Computed values

compound & symmetry & case & theory & remark & result \\
\hline
Mn13CoIr2 & P4/mmm, tetragonal & - & DFT (PBEsol) & doubtful & near-Fermi-level density of states (DOS, window half-width ≈ 0.4 eV) 1.074 states/eV per atom; DOS spin polarization near E_F -1.71 %; largest on-site spin moment 2.096 μ_B \\
Pd3Ge & I4/mcm & at 9 GPa & DFT (r2SCAN) & doubtful: the average over energy may be far from the value at the Fermi level itself, and can even change the other way & near-Fermi-level density of states (DOS, window half-width ≈ 0.4 eV) 0.286 states/eV per atom \\
Nb3W6Ta2Mo & Immm, orthorhombic & under 1.5 GPa & optB86b-vdW & - & near-Fermi-level density of states (DOS, window half-width ≈ 0.4 eV) 0.578 states/eV per atom \\
Ni3Sn2In & Cmcm & - & DFT (r2SCAN) & - & near-Fermi-level density of states (DOS, window half-width ≈ 0.4 eV) 0.486 states/eV per atom \\
SrCa2Cu9 & R-3m & -3% biaxial strain in the (0001) plane, other dimensions held & DFT (r2SCAN) & - & near-Fermi-level density of states (DOS, window half-width ≈ 0.4 eV) 0.426 states/eV per atom; mean biaxial stress (tension positive) -5.807 GPa \\
NbMoWReSe8 & Pmm2, orthorhombic & (010) in-plane biaxial strain of +1.5% & optB88-vdW & - & near-Fermi-level density of states (DOS, window half-width ≈ 0.4 eV) 0.433 states/eV per atom \\
Sc9In2GaN3 & P-3m1 & on the lattice of Ti9In2GaN3 & DFT (LDA) & - & near-Fermi-level density of states (DOS, window half-width ≈ 0.4 eV) 0.362 states/eV per atom \\
Ti2Si2O7 & C2/m, monoclinic & - & vdW-DF-cx & - & near-Fermi-level density of states (DOS, window half-width ≈ 0.4 eV) 0.460 states/eV per atom; DOS spin polarization near E_F 74.67 %; largest on-site spin moment 0.887 μ_B \\